We ran r2SCAN+rVV10 on AlInSrTe4 (space group P4/nbm) and found that its modulus of the indium nuclear quadrupole coupling e²Qq/h is 63.8 MHz, its highest-frequency In NQR line is 10.6 MHz, its main component V_zz of the EFG tensor at Al is -0.197 ×10²¹ V/m², its η of the EFG at Al is 0.00, its modulus of the aluminum nuclear quadrupole coupling e²Qq/h is 0.700 MHz and its highest-frequency Al NQR line is 0.210 MHz.
When BiZr2Sc (space group Cmcm) is calculated with DFT-r2SCAN, the modulus of the bismuth nuclear quadrupole coupling e²Qq/h is 5.92 MHz and the highest-frequency Bi NQR line is 0.966 MHz.
We ran DFT-r2SCAN on BiSnCa2N (space group P4/mmm) and found that its modulus of the nitrogen nuclear quadrupole coupling e²Qq/h is 3.35 MHz and its highest-frequency N NQR line is 2.51 MHz.
When MnMg2SrSe4 (space group Cmcm) is calculated with DFT-r2SCAN, the modulus of the magnesium nuclear quadrupole coupling e²Qq/h is 2.91 MHz, the highest-frequency Mg NQR line is 0.858 MHz, the main component V_zz of the EFG tensor at Mn is -0.63 ×10²¹ V/m², the η of the EFG at Mn is 0.13, the modulus of the manganese nuclear quadrupole coupling e²Qq/h is 5.01 MHz and the highest-frequency Mn NQR line is 1.50 MHz.
We ran DFT-r2SCAN on BaLaPt2As2 (space group P-3m1) and found that its modulus of the lanthanum nuclear quadrupole coupling e²Qq/h is 9.66 MHz, its highest-frequency La NQR line is 2.07 MHz, its main component V_zz of the EFG tensor at As is -15.4 ×10²¹ V/m², its η of the EFG at As is 0.00, its modulus of the arsenic nuclear quadrupole coupling e²Qq/h is 116 MHz and its highest-frequency As NQR line is 57.9 MHz.
When In2MnF6 (space group P-1) is calculated with r2SCAN+U, the modulus of the indium nuclear quadrupole coupling e²Qq/h is 377 MHz and the highest-frequency In NQR line is 61.1 MHz.
We ran DFT-r2SCAN on Al3Au4MgBa2 (space group P-4m2) and found that its modulus of the magnesium nuclear quadrupole coupling e²Qq/h is 8.74 MHz and its highest-frequency Mg NQR line is 2.62 MHz.
When Pt6NiHf (space group P4/mmm) is calculated with DFT-r2SCAN, the modulus of the nickel nuclear quadrupole coupling e²Qq/h is 37.3 MHz and the highest-frequency Ni NQR line is 18.7 MHz.
We ran DFT-r2SCAN on Ba2BiScTi2O9 (space group Cmmm) and found that its modulus of the bismuth nuclear quadrupole coupling e²Qq/h is 35.7 MHz, its highest-frequency Bi NQR line is 5.96 MHz, its main component V_zz of the EFG tensor at Sc is -5.08 ×10²¹ V/m², its η of the EFG at Sc is 0.52, its modulus of the scandium nuclear quadrupole coupling e²Qq/h is 27.0 MHz and its highest-frequency Sc NQR line is 5.63 MHz.
We ran DFT-r2SCAN on Ni4HfB4 (space group P42/nmc) and found that its modulus of the nickel nuclear quadrupole coupling e²Qq/h is 7.86 MHz, its highest-frequency Ni NQR line is 3.94 MHz, its main component V_zz of the EFG tensor at B is -0.91 ×10²¹ V/m², its η of the EFG at B is 0.04, its modulus of the boron nuclear quadrupole coupling e²Qq/h is 0.889 MHz and its highest-frequency B NQR line is 0.445 MHz.
We ran r2SCAN+U on Mn2CaO4 (space group P-1) and found that its modulus of the manganese nuclear quadrupole coupling e²Qq/h is 17.0 MHz and its highest-frequency Mn NQR line is 4.82 MHz.
We ran DFT-r2SCAN on Nb2CaO6 (space group Pbcn) and found that its modulus of the niobium nuclear quadrupole coupling e²Qq/h is 56.4 MHz and its highest-frequency Nb NQR line is 9.09 MHz.
When Pd3Sc2Ge2 (space group C2/m) is calculated with DFT-r2SCAN, the modulus of the germanium nuclear quadrupole coupling e²Qq/h is 38.3 MHz and the highest-frequency Ge NQR line is 6.33 MHz.
When GaCaSb (space group Pnma) is calculated with r2SCAN+rVV10, the modulus of the gallium nuclear quadrupole coupling e²Qq/h is 18.9 MHz, the highest-frequency Ga NQR line is 9.71 MHz, the main component V_zz of the EFG tensor at Sb is -18.8 ×10²¹ V/m², the η of the EFG at Sb is 0.29, the modulus of the antimony nuclear quadrupole coupling e²Qq/h is 247 MHz and the highest-frequency Sb NQR line is 72.8 MHz.
We ran DFT-r2SCAN on ZnRuNiSc (space group Pmmm) and found that its modulus of the nickel nuclear quadrupole coupling e²Qq/h is 12.5 MHz, its highest-frequency Ni NQR line is 6.55 MHz, its main component V_zz of the EFG tensor at Ru is 6.37 ×10²¹ V/m², its η of the EFG at Ru is 1, its modulus of the ruthenium nuclear quadrupole coupling e²Qq/h is 70.8 MHz and its highest-frequency Ru NQR line is 18.7 MHz.
We ran DFT-r2SCAN on SrMg4Rh2 (space group P42/mnm) and found that its modulus of the magnesium nuclear quadrupole coupling e²Qq/h is 7.47 MHz, its highest-frequency Mg NQR line is 2.17 MHz, its main component V_zz of the EFG tensor at Rh is -3.33 ×10²¹ V/m² and its η of the EFG at Rh is 0.20.